DFT results

We ran r2SCAN shifted to the HSE06 gap on Rb$_{2}$GeO$_{3}$ (P2$_{1}$/c) and found that its refractive index for 589 nm light polarised parallel to the b-axis is 1.63, its n at 589 nm along the indicatrix axis 37° from the crystallographic c axis is 1.63 and its refractive index at 589 nm for light polarized at 20° to a is 1.65.
When CeNi$_{2}$F$_{8}$ (C2/m) is calculated with r2SCAN+U shifted to the HSE06 gap, the refractive index n for 589 nm light polarised almost normal to the a–b plane is 2.02, the refractive index at 589 nm for light polarized at 10° to a is 2.10 and the refractive index for 589 nm light polarised parallel to the b-axis is 2.16.
We ran r2SCAN+rVV10 shifted to the HSE06 gap on NaBr$_{7}$ (P$\bar{1}$) and found that its refractive index for 589 nm light polarised at an angle of 31° to the b-axis is 1.75, its refractive index at 589 nm for light polarized at 53° to a is 2.55 and its n at 589 nm along the indicatrix axis 11° from the crystallographic c axis is 3.25.
We ran r2SCAN+rVV10 shifted to the HSE06 gap on SrCaPo2 (R-3m) and found that its n(E ⊥ c) at 589 nm is 2.92 and its n$_{c}$(589 nm) is 2.93.
When KCu$_{2}$TiCl$_{8}$ (P$\bar{1}$) is calculated with r2SCAN+U+rVV10 shifted to the HSE06 gap, the n at 589 nm along the indicatrix axis 35° from the crystallographic c axis is 1.75, the n at 589 nm along the indicatrix axis 56° from the crystallographic c axis is 1.93 and the refractive index at 589 nm for light polarized at 20° to a is 2.23.
We ran r2SCAN+rVV10 shifted to the HSE06 gap on PuBr$_{2}$Cl$_{4}$ (C2/m) and found that its n at 589 nm along the indicatrix axis 47° from the crystallographic c axis is 1.84, its refractive index for 589 nm light polarised parallel to the b-axis is 1.89 and its refractive index at 589 nm for light polarized at 16° to a is 2.07.
We ran r2SCAN shifted to the HSE06 gap on LaNpN2Te (Cmcm) and found that its refractive index for 589 nm light polarised parallel to the a-axis is 3.46, its refractive index for 589 nm light polarised parallel to the b-axis is 3.51 and its n$_{c}$(589 nm) is 3.11.
We ran r2SCAN shifted to the HSE06 gap on Li3PaO4 (I4/mmm) and found that its n(E ⊥ c) at 589 nm is 1.89 and its n$_{c}$(589 nm) is 1.98.
When Ag$_{2}$P$_{3}$ (C2/m) is calculated with r2SCAN shifted to the HSE06 gap, the refractive index at 589 nm for light polarized at 15° to a is 3.95, the refractive index for 589 nm light polarised parallel to the b-axis is 4.24 and the n at 589 nm along the indicatrix axis 34° from the crystallographic c axis is 4.55.
We ran r2SCAN shifted to the HSE06 gap on Tm$_{6}$ReO$_{12}$ (R$\bar{3}$) and found that its n(E ⊥ c) at 589 nm is 2.07 and its n$_{c}$(589 nm) is 2.06.
We ran r2SCAN shifted to the HSE06 gap on BaLa$_{2}$Ti$_{3}$O$_{10}$ (Cmcm) and found that its refractive index for 589 nm light polarised parallel to the a-axis is 2.21, its refractive index for 589 nm light polarised parallel to the b-axis is 2.23 and its n$_{c}$(589 nm) is 2.22.
We ran r2SCAN+rVV10 shifted to the HSE06 gap on Ba$_{2}$ScAlTe$_{5}$ (Cmc2$_{1}$) and found that its refractive index for 589 nm light polarised parallel to the a-axis is 3.19, its refractive index for 589 nm light polarised parallel to the b-axis is 2.97 and its n$_{c}$(589 nm) is 3.05.
When zircon-type ScVO4 (I41/amd) is calculated with r2SCAN shifted to the HSE06 gap, the n(E ⊥ c) at 589 nm is 2.16 and the n$_{c}$(589 nm) is 2.34.
We ran r2SCAN+rVV10 shifted to the HSE06 gap on RbLiTcCl6 (P-31c) and found that its n(E ⊥ c) at 589 nm is 1.87 and its n$_{c}$(589 nm) is 1.85.
We ran r2SCAN shifted to the HSE06 gap on TlAsF4 (C2) and found that its refractive index for 589 nm light polarised parallel to the b-axis is 1.65, its refractive index for 589 nm light polarised parallel to the a-axis is 1.68 and its RI (λ = 589 nm, ⊥ ab plane) is 1.74.
We ran r2SCAN+rVV10 shifted to the HSE06 gap on Li2PaBr6 (P-31m) and found that its n(E ⊥ c) at 589 nm is 1.86 and its n$_{c}$(589 nm) is 1.82.
We ran r2SCAN+U+rVV10 shifted to the HSE06 gap on Ba2FeO3Br (P4/nmm) and found that its n(E ⊥ c) at 589 nm is 2.10 and its n$_{c}$(589 nm) is 2.07.
When C$_{12}$H$_{16}$N$_{4}$NiO$_{4}$S (C2/c) is calculated with r2SCAN+rVV10 shifted to the HSE06 gap, the refractive index n for 589 nm light polarised almost normal to the a–b plane is 1.62, the refractive index for 589 nm light polarised parallel to the b-axis is 1.71 and the refractive index at 589 nm for light polarized at 9° to a is 1.84.
When CaCuP$_{2}$O$_{7}$ (P$\bar{1}$) is calculated with r2SCAN shifted to the HSE06 gap, the n at 589 nm along the indicatrix axis 27° from the crystallographic c axis is 1.63, the refractive index at 589 nm for light polarized at 32° to a is 1.72 and the refractive index for 589 nm light polarised at an angle of 7° to the b-axis is 1.77.
We ran r2SCAN shifted to the HSE06 gap+SOC on CaBi$_{4}$S$_{7}$ (Cm) and found that its n at 589 nm along the indicatrix axis 7° from the crystallographic c axis is 3.87, its principal refractive index at 589 nm (axis close to the bc-plane normal) is 4.08 and its refractive index for 589 nm light polarised parallel to the b-axis is 4.31.
When C$_{18}$H$_{17}$FO$_{2}$S (P$\bar{1}$) is calculated with r2SCAN+rVV10 shifted to the HSE06 gap, the refractive index at 589 nm for light polarized at 40° to a is 1.71, the refractive index for 589 nm light polarised at an angle of 36° to the b-axis is 1.85 and the n at 589 nm along the indicatrix axis 35° from the crystallographic c axis is 1.95.
We ran r2SCAN shifted to the HSE06 gap on Y$_{2}$Se$_{2}$S (Cmcm) and found that its refractive index for 589 nm light polarised parallel to the a-axis is 2.99, its refractive index for 589 nm light polarised parallel to the b-axis is 2.87 and its n$_{c}$(589 nm) is 2.85.
We ran r2SCAN shifted to the HSE06 gap on Si(SeO$_{3}$)$_{2}$ (P2$_{1}$/c) and found that its refractive index for 589 nm light polarised parallel to the b-axis is 1.81, its refractive index n for 589 nm light polarised almost normal to the a–b plane is 1.82 and its refractive index at 589 nm for light polarized at 8° to a is 1.90.
We ran r2SCAN+rVV10 shifted to the HSE06 gap on CsSrP (P4/nmm) and found that its n(E ⊥ c) at 589 nm is 2.71 and its n$_{c}$(589 nm) is 2.70.